Computed values

Compound & Space group & System & Theory & Remark & Result \\
\hline
amorphous-phase InGaZnO$_{4}$ & - & Zn atom (neighbours O at 1.95, 1.95, 1.98 and 2.02 Å; nearest metal In at 2.97 Å; 3.88 Å from the defect) at interstitial H (charge +1; as a hydroxyl; nearest metals Zn at 2.3 Å, Zn at 2.6 Å, Zn at 2.6 Å, Zn at 2.7 Å and Ga at 2.8 Å) & HSE06 on r2SCAN geometries & such values missed their lab check; a learned potential made the glass; the sign means little, as η is near 1 & ⁶⁷Zn quadrupolar coupling constant C_Q 16.4 MHz; η (EFG) 0.97 \\
the reaction RuF4* → RuF3* + F* on Al-terminated RuAl(100) & - & - & harmonic transition-state theory on r2SCAN+rVV10//rev-vdW-DF2 & the same calculation in rev-vdW-DF2 missed its lab check on barriers; further bonds break past the saddle & lg(k$_{fwd}$/s⁻¹) at 200 °C 5.8; lg(k$_{fwd}$/s⁻¹) at 300 °C 7.2; lg(k$_{fwd}$/s⁻¹) at 400 °C 8.1; lg(k$_{rev}$/s⁻¹) at 300 °C, site-normalised, unit coverages 11.4 \\
clean c-TaN(100) with a distorted structure & - & surface Ta atom (bonded to 5 N, and to O of the adsorbate; 0.7 Å below the adsorbate-free surface's top heavy atom; one of 2 alike) beside intact adsorbed hexafluoroacetylacetone (enol), adsorbed at a surface density of 0.65 × 10¹⁴ per cm² & r2SCAN ΔSCF on r2SCAN+rVV10 geometries & its lab check passed, but had no case like this; the thin slab distorts; the surface is metastable, as it has a lower form; the slab is probably too thin, so it may be 0.4 eV off & ΔBE(Ta 4f7/2) vs. the substrate peak 0.06 eV; Ta 4f7/2 initial-state shift vs. the substrate line -0.03 eV; Ta 4f7/2 final-state shift vs. the substrate line 0.09 eV \\
cleavage of the Si–Sn bond by aqueous F⁻ in the SiF$_{3}$-SnH$_{3}$ cluster model of SiGeSn & - & plus 3 explicit H2O, etchant conc. 1 M, proceeding associatively on a path other than the lowest found & DLPNO-CCSD(T)/CBS//B3LYP-D4 plus ωB97M-V/SMD solvation & this method missed its lab check; rough, as a constrained structure stands in for a saddle & Gibbs free energy of activation ΔG‡ at 25 °C for the greatest climb from the reactants or any previously reached minimum 39.1 kJ/mol \\
a-SiO$_{2}$ with an OH site density of 4.1 sites/nm² & - & reaction O-H* + Ru(C6H6)(chd) → O-Ru(chd)(C6H6·H)* (Ru(C6H6)(chd) = (benzene)(1,3-cyclohexadiene)ruthenium), 10 Pa gas pressure, 1.45 nm² cell & transition-state theory on HSE06-D3(BJ)//r2SCAN+rVV10 & r2SCAN+rVV10 missed its lab check on sticking probabilities; a lower path may exist; one patch of a glass that a learned potential made; the product can fall back, so it assumes a further step that takes 1 s; the slab has a lower form; with estimated vibrations & common logarithm of the net per-site reaction rate in s⁻¹ at 150 °C, competition from other reactions ignored -15.0; common logarithm of the net per-site reaction rate in s⁻¹ at 250 °C, competition from other reactions ignored -15.1; common logarithm of the net per-site reaction rate in s⁻¹ at 350 °C, competition from other reactions ignored -15.1; common logarithm of the net per-site reaction rate in s⁻¹ at 450 °C, competition from other reactions ignored -15.1 \\
monoclinic HfO$_{2}$ & P2$_{1}$/c, no. 14 & vacancy-In pair ($\mathrm{V_{O}}$–$\mathrm{In_{Hf}}$), charge +2, spin 1/2, on the O site with 3 Hf at a mean 2.08 Å, about C1 symmetry, nucleus: O with 2 Hf at 2.19 to 2.27 Å, 1 In at 2.20 Å and 1 O at 2.50 Å, with the most spin & hybrid DFT (HSE06) & - & isotropic hyperfine parameter a for ¹⁷O -49.7 MHz; anisotropic ¹⁷O hyperfine coupling constant b (A∥ = a + 2b) -117 MHz; ¹⁷O NQCC -12.9 MHz; quadrupole asymmetry parameter 0.26; site spin magnetisation (Voronoi-cell integration) 0.777 electrons; atomic s spin population ρ$_{s}$ (PAW sphere) 0.012 electrons \\
orthorhombic ZrIr & Cmcm, no. 63 & - & TASK & not checked against measurements & spin-summed Fermi surface area 17.8 Å⁻²; average Fermi velocity 6.99 ×10⁵ m/s; electronic density of states at the Fermi energy, N(E$_{F}$) 0.310 states/(eV atom) \\
clean (110) facet of W & - & reaction Ta(NMe2)5 → Ta(NMe2)4* + NMe2* (Ta(NMe2)5 = pentakis(dimethylamido)tantalum) at a full inhibitor layer of bis(dimethylamino)dimethylsilane (bound by SiMe2(NMe2)2 → SiC4H12N* + C2H6N*; 1.3 per nm²), 10 Pa gas pressure, 1.48 nm² cell & transition-state theory on optB88-vdW//r2SCAN+rVV10 & not checked against measurements; a product has no bond to the surface, and might desorb; the inhibitors move aside, over an unknown barrier; with estimated vibrations & common logarithm of the net per-site reaction rate in s⁻¹ at 150 °C, competition from other reactions ignored -34.4; common logarithm of the net per-site reaction rate in s⁻¹ at 250 °C, competition from other reactions ignored -29.0; common logarithm of the net per-site reaction rate in s⁻¹ at 350 °C, competition from other reactions ignored -25.3 \\
4H-SiC & - & vacancy-C pair ($\mathrm{V_{Si}}$–$\mathrm{C_{Si}}$), 4H polytype, charge -3, spin 1/2, on the hexagonal site of Si and the quasi-cubic site of Si, about Cs symmetry, nucleus: C with 1 C at 1.69 Å and 3 Si at 1.92 to 1.95 Å, 2.74 Å from the atom with the most spin & hybrid DFT (HSE06) & - & ¹³C hyperfine A-tensor eigenvalue closest to zero 19.2 MHz; ¹³C hyperfine principal value A$_{2}$ (intermediate in magnitude) 20.0 MHz; largest-magnitude principal value of the ¹³C hyperfine tensor 32.8 MHz; core-polarization correction to the ¹³C Fermi-contact hyperfine coupling -4.50 MHz \\
otherwise H-passivated Ge(110) surface & - & reaction P(SiH3)3(g) → P(SiH3)2* + SiH3* (dissociative adsorption) at two bonded surface atoms (bare Ge and bare Ge), in-plane supercell area 1.36 nm² & r2SCAN+rVV10 & this method missed its lab check on barriers & activation energy with respect to the adsorbed reactant 0.33 eV; saddle-point energy relative to the separated reactants -0.62 eV; reverse activation energy 0.94 eV; overall energy barrier (largest rise from any state to a later one) 0.33 eV \\
adsorbed cyclo[CH(SiI)CHCHCHCH] on the Si-terminated CoSi$_{2}$(111) surface & - & - & rev-vdW-DF2 & - & d(Si_ads–Co_surf), shortest 2.25 angstrom; shortest bond between an Si atom of the adsorbate and an Si atom of the surface 2.29 angstrom; d(C_ads–Si_surf), shortest 2.02 angstrom; intra-adsorbate I–Si bond length 2.50 angstrom; intra-adsorbate Si–C bond length 1.91 angstrom; d$_{max}$(C-C) within the adsorbate 1.56 angstrom \\
orthorhombic K$_{2}$SrIn$_{7}$ & Cmcm, no. 63 & r2SCAN-relaxed structure, a < b < c & hybrid DFT (HSE06) & - & Sharvin conductance per unit area through the (111) plane 0.194 ×10¹⁵ S/m² \\
CH$_{3}$I adsorbed on the Ru(0001) surface & - & - & rev-vdW-DF2 & - & d(I_ads–Ru_surf), shortest 2.70 angstrom; largest C-H bond length inside the adsorbate 1.10 angstrom; intra-adsorbate C–I bond length 2.24 angstrom \\
aqueous cleavage of the Si-O bond of Si(OH)-O at a corner of the cage Si4O6, whose other corners bear H (a cluster model of SiO2) by OH⁻ & - & microsolvated by 3 extra waters, 1 mol/L etchant, associative route & LC-ωPBE-D3(BJ)/SMD//B3LYP-D4 & this method missed its lab check & free energy of the pre-reaction complex with respect to the isolated reactants at 25 °C -30.1 kJ/mol; free energy of activation from the separated reactants to the first transition state at 25 °C (Si–O bond formation with 2 hydrogen transfers) 33.2 kJ/mol; Gibbs free energy change for forming the intermediate adduct from the separated reactants at 25 °C -21.7 kJ/mol; ΔG of TS2 vs. separated reactants (Si–O cleavage, 25 °C) -12.3 kJ/mol; relative free energy of the product complex (PC) at 25 °C, with the sum of the isolated reactants set to zero -88.3 kJ/mol \\
(0001)-oriented β-Si$_{3}$N$_{4}$ with surface concentrations of 6.0 × 10¹⁴ NH$_{2}$/cm² and 6.0 × 10¹⁴ NH/cm² & - & surface N atom (bonded to 2 H and 2 Si; donating 2 H bonds to N; 1.4 Å below the adsorbate-free surface's top heavy atom) beside the adsorbed product of the step N-H* + MoF6 → N-MoF5* + HF, adsorbed at a surface density of 0.67 × 10¹⁴ per cm² & r2SCAN+rVV10 & the product may have lower forms & minimum N–H bond length 1.04 angstrom; longest N-H bond distance 1.05 angstrom; minimum N–Si bond length 1.81 angstrom; longest N-Si bond distance 1.83 angstrom; shortest donated H···N hydrogen-bond length 1.80 angstrom \\
free-standing (0001) film of 8 cation layers cut from layered hexagonal (P63/mmc) GaN & - & pristine surface, indexed using lattice parameters 3.3, 3.3 and 4.7 Å & r2SCAN+rVV10 & not checked against measurements; the k-mesh can miss a band edge & electron affinity (EA) based on the bulk conduction band edge, averaged over the top and bottom surfaces 3.16 eV \\